r2SCAN + harmonic transition-state theory run on silicon dangling bond with two Si neighbors and one O neighbor, near the interface between Si(001) and HfSiO4, 0.7 Å into the Si from interface 1, the upper (001) face of Si against HfSiO4, total charge 0, reaction: Si• + H2 → Si-H + H (remark: one path at one site in one model; the released atom ends up bonded, not free; the products have a lower arrangement; only H's modes are counted; no tunnelling; the same calculation in HSE06 missed its lab check) finished: kinetic isotope effect on the reverse rate constant, k_H/k_D, at 125 °C = 4.2, kinetic isotope effect on the reverse rate constant, k_H/k_D, at 400 °C = 2.3